Computed values

HSE12s+SOC gives the (001) surface of InSn3Bi (P21/m) (8.7 Å film) a calculated Eg of 0.00 eV.

GGA-PBEsol predicts that a (101)-oriented slab of Ti4SiBi2 (~9 Å thick, indexed on the ordered crystal's axes, outermost Ti replaced by Sc) has a calculated Eg of 0.00 eV.

r2SCAN meta-GGA gives the (11-20) face of Pt3Ag (R-3m) (6.9 Å thick layer) a calculated Eg of 0.00 eV.

AM05 gives LaPd5Ag2 (I4/mmm) a calculated Eg of 0.00 eV.

DFT-LDA gives a 2D sheet of HfZr3S8 (R-3m) (number of layers: 2) a calculated Eg of 0.69 eV.

HSE12s+SOC predicts that the (110) surface of TiNi2Sn (Fm-3m) (6.4 Å film) has a calculated Eg of 0.00 eV. In experiments on bulk TiNi2Sn (Heusler, Fm-3m), the band gap is 0 eV (a metal, no gap).

HSE06 hybrid DFT predicts that the (010) face of Ag2AuGaF6 (C2/m) (4.3 Å thick layer) has a calculated Eg of 3.48 eV.

GGA-PBEsol gives the (100) face of KAg2VO4 (I-42m) (14.5 Å thick layer) a calculated Eg of 0.90 eV.

optPBE-vdW gives a 2D sheet of MgBrAt (C2/m) (number of layers: 2) a calculated Eg of 2.83 eV.

optPBE-vdW predicts that Pd2AuSn4 (R-3m) has a calculated Eg of 0.00 eV.

HSE06+D3 gives a sheet of Hf3ZrTiSe10 (Cm) (1 layer) a calculated Eg of 0.96 eV.

HISS predicts that the (010) face of BaCu2Sb2Se6 (P-1) (6.8 Å thick layer) has a calculated Eg of 1.48 eV.

HSE06 hybrid DFT predicts that the (010) face of BaAgF6 (C2/m) (3.8 Å thick layer) has a calculated Eg of 0.00 eV.

HISS gives the (110) face of Fr2NaInF6 (Fm-3m) (12.7 Å thick layer) a calculated Eg of 7.79 eV.

r²SCAN+D4 predicts that Al4SbP3 (P-43m) has a calculated Eg of 0.90 eV.

HISS predicts that a (110)-oriented slab of AuAg6Zn2 (~11 Å thick, indexed on the ordered crystal's axes, outermost Ag replaced by In) has a calculated Eg of 0.00 eV.